First-principles data

Q: What does HSE06 with spin-orbit coupling give for Li$_{2}$AuP in C2/c, monoclinic?
A: The HSE06 lowest direct band gap minus fundamental band gap, both including spin–orbit coupling is 0.01 eV.